crystal & system & method & remark & result \\
\hline
(10-15) boundary between twin-related grains of WC-type MoP & - & LAK + Landauer transport & the same calculation in r2SCAN missed its lab check on pure metals' clean boundaries; a lower structure may exist & specific resistance 1.85 fΩ m²; mean electron reflection probability 57.1 %; Landauer conductance per area 0.3086 ×10¹⁵ S/m² \\
Σ19 (532)[-111] symmetric tilt grain boundary in CsCl-type NiAl & - & LAK + Landauer transport & the same calculation in r2SCAN missed its lab check on pure metals' clean boundaries; may depend on the cell's size & specific resistance 0.551 fΩ m²; mean electron reflection probability 36.6 %; Landauer conductance per area 0.6630 ×10¹⁵ S/m² \\
hcp-Os (21-34) twin GB & - & PBEsol + spin-orbit coupling + Landauer transport & the same calculation in r2SCAN missed its lab check & specific resistance 0.915 fΩ m²; mean electron reflection probability 55.5 %; Landauer conductance per area 0.6067 ×10¹⁵ S/m² \\
Ta-terminated rock-salt TaN(111) / Al-terminated θ-CuAl2(110) junction & stacking from bottom to top, 7:3 coincidence cell, strain ≤ 1.6%, close-packed rows rotated by 17° from one crystal to the next & LAK + Landauer transport & the same calculation in r2SCAN missed its lab check on sharp joins of pure metals; an idealized interface; may not be converged; a lower structure may exist & specific resistance 2.63 fΩ m²; mean electron reflection probability (incident from the lower TaN) 82.8 %; mean electron reflection probability (incident from the upper CuAl2) 67.5 %; Landauer conductance per area 0.2857 ×10¹⁵ S/m² \\